Calculated properties

## Mo self-diffusion along the Σ19 (116)[1-10] symmetric tilt grain boundary in bcc Mo
RPBE results
remark: the same calculation in r2SCAN missed its lab check
VFE of Mo: 0.98 eV
energy of formation of a Mo self-interstitial: 0.32 eV